Computed values

Formula  Case  Functional  Remark  Result
Rh(hfac)(CO)2 adsorbed on Rh(111) precovered with 7.6 O per nm²  1.57 nm² cell, hfac: hexafluoroacetylacetonate  RPBE//rev-vdW-DF2  the same calculation in rev-vdW-DF2 missed its lab check on clean surfaces; the layer rearranges into a higher form than its reference, and a lower one may exist; the layer has a lower arrangement that the search missed; the search may have missed a lower arrangement of the layer  E_ads (negative if bound) 0.38 eV; E_ads − E_ads(clean surface), positive if weaker 0.78 eV
an extra Zn atom in amorphous Ta50C25N25  relaxed from the largest voids, mean over sites  PBEsol on r2SCAN geometries  not checked against measurements; a learned potential made the glass  incorporation energy with respect to bulk Zn 0.73 eV
bixbyite indium oxide  W–O defect pair (W_In–O_i), C1 geometry, q = +3  HSE06 at r2SCAN's lattice  -  O–O bond length at the defect 1.429 angstrom
adsorbed MoF5 on Mo(110) with preadsorbed Si at 10.7 atoms/nm²  in-plane cell area 1.12 nm²  r2SCAN+rVV10//rev-vdW-DF2  the same calculation in rev-vdW-DF2 missed its lab check on clean surfaces; a ligand has nearly left the adsorbed molecule; an adsorbed state may be short-lived; it may split as it lands  E_ads − E_ads(clean surface), positive if weaker 1.34 eV
BeO (wurtzite), Zn content 50% of cation sites  σ = 0, Be24Zn24O48 SQS (one configuration), homogeneous P reversal, wurtzite → h-BN-like → inverted wurtzite  r2SCAN+rVV10  -  spontaneous polarization Ps (half the switched charge along c) 100.8 μC cm⁻²; mean anion displacement relative to the cations 1.147 angstrom; effective charge per anion over the polarization reversal path -1.99 e
alpha-alumina  Li substituting for Al, spin magnetic moments of 1 and 0 μB in charge states -1 and -2, respectively  DD-r2SCAN  from an extrapolated curve; such barriers missed their lab check, and real ones can be far lower  classical hole trapping barrier from configuration-coordinate potential energy curves, defect charge -2 before capture 0.23 eV
Si(100)-2×1 slab with the dangling bond of every dimer atom saturated by one H  reaction Si-H* + InCp → Si-In* + CpH (ligand exchange on a hydrogen-ended surface), in-plane supercell area of 1.18 nm²  HSE06-D3(BJ)//r2SCAN+rVV10 with a ωB97M-V cluster correction  not checked against measurements  ΔE‡ relative to the adsorbed reactants 1.51 eV; barrier height measured from the separated reactants 1.12 eV; activation barrier for the reverse reaction, starting from the adsorbed products 0.93 eV; overall kinetic barrier (largest E_later − E_earlier over all pairs of states, counting desorption) 1.51 eV
amorphous HfO2 surface at a coverage of 6.7 F atoms per nm²  surface Hf atom (bonded to 3 O and 3 F, and to N of the adsorbate; 2.6 Å below the adsorbate-free surface's top heavy atom) beside intact adsorbed HfCp(NMe2)3, surface concentration Γ = 0.84 nm⁻²  r2SCAN ΔSCF on r2SCAN+rVV10 geometries  its lab check passed, but had no case like this; one small patch, and a learned potential made the glass; the surface is metastable, as it has a lower form; less sure for a transition metal in a compound  Hf 4f7/2 BE shift from the substrate signal 0.66 eV; initial-state contribution to the Hf 4f7/2 core-level shift relative to the substrate peak 0.65 eV; Hf 4f7/2 XPS shift due to final-state effects, measured from the substrate's own peak 0.01 eV